CaZn2As2 (calcium zinc arsenide) (P-3m1), (10-11) slab, 9.7 Å film
functional: HSE06@PBE
electron affinity (EA): 3.6 eV

KNbO3 (potassium niobium oxide) (Pm), Hf at the Nb position (Hf_Nb), under +2.25% of biaxial strain in the (001) plane, 1 in 6
functional: AM05
remark: doubtful: the moment doesn't fit the electron count, so bands are partly filled on this k-mesh
total magnetic moment per cell: 0.518 μ_B
largest atomic spin magnetic moment: 0.042 μ_B